First-principles data

Q: What does r2SCAN+D3(BJ)+SOC give for a nanosheet of trigonal B2 C8 Hg1 N8 in P3̄m1, No. 164 (2 layers)?
A: The IP is 9.95 eV.

Task: estimate the DFT-PBEsol result for rhombohedral F6 Mn1 Pt1 (101̄0) in R3̄, No. 148 (4.5 Å film) (remark: not the ground state).
Answer: IP 7.08 eV

Q: What does DFT (r2SCAN) give for a Sb-for-Pt substitution (SbPt) (next to 6 S) in a sheet of Pt3 S5 Se1 (1 in 9) (remark: doubtful)?
A: The IP is 4.72 eV.

Q: What does DFT (r2SCAN) give for the (11-20) surface of Y2PtTe in R3m (6.2 Å film)?
A: The IP is 3.32 eV.